MgY$_{2}$Te$_{4}$ (space group C2/m, No. 12), (110) surface, 12.2 Å thick / optB86b-vdW / ionization potential 5.36 eV
Ba$_{2}$AgSbO$_{6}$ (space group I4/m, No. 87), (100) surface, 11.2 Å thick / HSE06 / ionization potential 6.55 eV
YSc2N3 (space group P4/nmm), (100) surface, 8.2 Å film / PBEsol / ionization potential 2.98 eV
ZrSn$_{3}$Se$_{8}$ (space group P2/m, No. 10), ultrathin sheet, 2-layer / SOGGA / ionization potential 5.80 eV
Ga$_{3}$AlSeTe$_{5}$ (space group Cm, No. 8), (010) surface, 8.3 Å thick / LDA / ionization potential 5.40 eV
In$_{6}$Ga$_{2}$TeSe$_{7}$, point defect Te$_\text{Ga}^{0}$ (next to 1 In, 1 Se and 2 Te) in a sheet, simulation box of 32 atoms / HISS / ionization potential 6.20 eV
CdHg2Zn2Te5 (space group R3m), (010) surface, 4.5 Å film / HSE06 / ionization potential 5.73 eV
Ba3In2Bi4 (space group C2/m), (010) surface, 7.4 Å film / optB88-vdW / ionization potential 3.60 eV